Simulation summary

DFT (PBEsol) gives RuCoCuGa (P4mm) a total magnetic moment per atom of 0.44 Bohr magnetons per atom.
HSE06 hybrid DFT gives Nb2Pd3Pt3 (Pmmm) ((1+1) SL) a calculated band gap of 0.00 eV.
SevenNet-0 (machine-learned potential) predicts that ZrTa3AlSn (Amm2) ((2+2) SL) has a ΔHf of -0.03 eV atom⁻¹.
DFT (PBEsol) predicts that La2AuZnGe2 (P-6m2) has a DOS near EF (about ±0.4 eV) of 0.663 states/eV per atom.
r2SCAN meta-GGA predicts that Ti2Ni2SiGe (P21/m) (2 + 2 superlattice) has a DOS near EF (about ±0.4 eV) of 0.483 states/eV per atom.
DFT (PBEsol) gives VRu3 (Pm-3m) a DOS near EF (about ±0.4 eV) of 1.130 states/eV per atom, a VRH shear modulus G of 152.3 GPa, a Hill Young's modulus EH of 391.9 GPa, a second-order elastic constant C11 of 441.3 GPa, a second-order elastic constant C12 of 239.0 GPa and a second-order elastic constant C44 of 200.4 GPa.
r2SCAN meta-GGA gives Ta4MoWFe2 (P4/mmm) ((2+2) SL) a DOS near EF (about ±0.4 eV) of 0.694 states/eV per atom and a spin polarization around the Fermi energy of 17.20 %.
r²SCAN+SOC predicts that CrB-type YGe has a DOS near EF (about ±0.4 eV) of 0.466 states/eV per atom.